DFT results

## amorphous 5:1:3 indium-gallium-zinc oxide, O atom (bonded to 3 In and 1 Zn at 2.14 to 2.19 Å), defect-free, melt-quenched sample 6
DFT (r2SCAN) results
remark: such values missed their lab check; a learned potential made the glass
¹⁷O quadrupole coupling C_Q (eQV_zz/h): -2.70 MHz
ηQ: 0.51

## amorphous 3:1:1 indium-gallium-zinc oxide, O atom (bonded to 3 In and 1 Ga; 3.20 Å from the defect) at an O vacancy holding two H (charge 0; as two H on metals; the missing O was bonded to 1 In and 2 Ga; nearest metals Ga at 2.0 Å, Ga at 2.2 Å, In at 2.7 Å, In at 3.4 Å and In at 3.6 Å)
DFT (r2SCAN) results
remark: such values missed their lab check; a learned potential made the glass
¹⁷O quadrupole coupling C_Q (eQV_zz/h): 3.90 MHz
ηQ: 0.41

## a-In-Zn-O (cation ratio In:Zn = 2:1), O atom (bonded to 1 In and 3 Zn; 3.73 Å from the defect) at two interstitial H from a split H2 (charge 0; as one H on metal and a hydroxyl; the metals nearest to either H are Zn at 1.7 Å, In at 2.1 Å, In at 2.6 Å, In at 2.8 Å and In at 2.9 Å)
HSE06 on r2SCAN geometries results
remark: such values missed their lab check; a learned potential made the glass
¹⁷O quadrupole coupling C_Q (eQV_zz/h): -1.40 MHz

## amorphous Ga-Zn oxide (Ga:Zn = 2:1), O atom (neighbours Ga at 1.91 Å (which has 3 O), Zn at 1.94 Å (4 O), Zn at 2.11 Å (4 O), Zn at 2.13 Å (4 O); 2.37 Å from the defect) at an O vacancy (charge 0; the missing O was bonded to 2 Ga and 1 Zn; nearest metals Ga at 1.4 Å, Ga at 1.5 Å, Zn at 2.1 Å, Zn at 3.1 Å and Ga at 3.1 Å)
LAK on r2SCAN geometries results
remark: such values missed their lab check; a learned potential made the glass
¹⁷O quadrupole coupling C_Q (eQV_zz/h): 1.97 MHz
ηQ: 0.86

## amorphous 1:3:2 indium-gallium-zinc oxide, O atom (bonded to 1 In, 1 Ga and 2 Zn at 1.87 to 2.24 Å), defect-free, melt-quenched sample 8
HSE06 on r2SCAN geometries results
remark: such values missed their lab check; a learned potential made the glass
¹⁷O quadrupole coupling C_Q (eQV_zz/h): -1.46 MHz

## amorphous 1:2:1 indium-gallium-zinc oxide, O atom (bonded to 3 Ga; 3.17 Å from the defect) at an O vacancy (charge +2; the missing O was bonded to 2 Ga and 1 Zn; nearest metals Zn at 2.1 Å, Ga at 2.3 Å, Ga at 2.9 Å, Ga at 3.0 Å and Zn at 3.7 Å)
DFT (r2SCAN) results
remark: such values missed their lab check; a learned potential made the glass
¹⁷O quadrupole coupling C_Q (eQV_zz/h): 3.40 MHz
ηQ: 0.41

## amorphous 2:1:2 indium-gallium-zinc oxide, O atom (bonded to 1 In, 1 Ga and 2 Zn; 3.18 Å from the defect) at two interstitial H from a split H2 (charge 0; as one H on metal and a hydroxyl; the metals nearest to either H are In at 1.9 Å, Zn at 2.4 Å, Zn at 2.4 Å, Zn at 2.5 Å and Zn at 2.5 Å)
DFT (r2SCAN) results
remark: such values missed their lab check; a learned potential made the glass
¹⁷O quadrupole coupling C_Q (eQV_zz/h): 2.48 MHz
ηQ: 0.62

## a-In-Ga-O (cation ratio In:Ga = 2:1), O atom (bonded to 3 In and 1 Ga; to 2 In and 1 Ga without the defect; 3.33 Å from the defect) at an O vacancy holding one H (charge -1; as H on metal; the missing O was bonded to 3 In and 1 Ga; nearest metals In at 1.9 Å, Ga at 2.1 Å, In at 2.1 Å, In at 2.6 Å and In at 3.3 Å)
DFT (r2SCAN) results
remark: such values missed their lab check; a learned potential made the glass; the structure isn't a minimum in HSE06; it may ionize in a larger cell; metals trap two of the electrons, and in HSE06 such forms are almost never as stable as charge +1
¹⁷O quadrupole coupling C_Q (eQV_zz/h): 3.61 MHz
ηQ: 0.59

## amorphous In-Ga-Zn oxide (In:Ga:Zn = 2:1:3), O atom (bonded to 2 In and 2 Zn; 3.63 Å from the defect) at interstitial H (charge +1; as a hydroxyl; nearest metals In at 2.6 Å, Ga at 2.6 Å, In at 2.7 Å, In at 3.1 Å and In at 3.2 Å)
LAK on r2SCAN geometries results
remark: such values missed their lab check; a learned potential made the glass; includes a lasting rearrangement of the glass; the sign means little, as η is near 1
¹⁷O quadrupole coupling C_Q (eQV_zz/h): 1.70 MHz

## amorphous In-Zn oxide (In:Zn = 1:5), O atom (bonded to 1 In and 3 Zn; 2.90 Å from the defect) at an O vacancy holding one H (charge -1; as H on metal; the missing O was bonded to 4 Zn; nearest metals Zn at 1.9 Å, Zn at 1.9 Å, Zn at 2.0 Å, Zn at 2.5 Å and In at 3.0 Å)
LAK on r2SCAN geometries results
remark: such values missed their lab check; a learned potential made the glass; it may ionize in a larger cell; metals trap two of the electrons, and in HSE06 such forms are almost never as stable as charge +1
¹⁷O quadrupole coupling C_Q (eQV_zz/h): 3.09 MHz

## a-Ga-Zn-O (cation ratio Ga:Zn = 1:2), O atom (bonded to 1 Ga and 3 Zn at 1.86 to 2.09 Å), defect-free, melt-quenched sample 4
DFT (r2SCAN) results
remark: such values missed their lab check; a learned potential made the glass
¹⁷O quadrupole coupling C_Q (eQV_zz/h): -2.79 MHz
ηQ: 0.24

## amorphous-phase Ga2O3, O atom (bonded to 3 Ga; 3.89 Å from the defect) at an O vacancy holding two H (charge +2; as one H on metal and a hydroxyl; the missing O was bonded to 3 Ga; nearest metals Ga at 1.7 Å, Ga at 2.1 Å, Ga at 2.9 Å, Ga at 3.3 Å and Ga at 3.4 Å)
DFT (r2SCAN) results
remark: such values missed their lab check; a learned potential made the glass
¹⁷O quadrupole coupling C_Q (eQV_zz/h): 5.43 MHz
ηQ: 0.45

## amorphous 1:3:6 indium-gallium-zinc oxide, O atom (bonded to 1 In, 1 Ga and 1 Zn; 2.32 Å from the defect) at interstitial H (charge -1; as H on metal; nearest metals Zn at 1.7 Å, Zn at 1.7 Å, Ga at 2.9 Å, Zn at 3.1 Å and Ga at 3.4 Å)
DFT (r2SCAN) results
remark: such values missed their lab check; a learned potential made the glass; usually not the lowest form at this charge
¹⁷O quadrupole coupling C_Q (eQV_zz/h): 5.63 MHz
ηQ: 0.60

## a-In-Zn-O (cation ratio In:Zn = 1:3), O atom (bonded to 2 In and 2 Zn; 3.31 Å from the defect) at an O vacancy holding two H (charge +2; as one H on metal and a hydroxyl; the missing O was bonded to 3 In and 1 Zn; nearest metals Zn at 1.7 Å, In at 2.0 Å, In at 2.6 Å, In at 3.0 Å and In at 3.6 Å)
HSE06 on r2SCAN geometries results
remark: such values missed their lab check; a learned potential made the glass; the sign means little, as η is near 1
¹⁷O quadrupole coupling C_Q (eQV_zz/h): -2.56 MHz

## amorphous 1:4:1 indium-gallium-zinc oxide, O atom (bonded to 2 Ga and 1 Zn at 1.84 to 2.04 Å), defect-free, melt-quenched sample 6
HSE06 on r2SCAN geometries results
remark: such values missed their lab check; a learned potential made the glass
¹⁷O quadrupole coupling C_Q (eQV_zz/h): 4.25 MHz

## a-In-Zn-O (cation ratio In:Zn = 1:1), O atom (neighbours Zn at 1.89 Å (which has 3 O), Zn at 1.99 Å (4 O), Zn at 2.10 Å (6 O), In at 2.19 Å (6 O); 2.65 Å from the defect) at an O vacancy (charge 0; the missing O was bonded to 1 In and 3 Zn; nearest metals In at 1.9 Å, Zn at 2.0 Å, Zn at 2.3 Å, Zn at 2.4 Å and In at 2.9 Å)
HSE06 on r2SCAN geometries results
remark: such values missed their lab check; a learned potential made the glass; it may ionize in a larger cell; the sign means little, as η is near 1
¹⁷O quadrupole coupling C_Q (eQV_zz/h): 2.93 MHz
ηQ: 0.94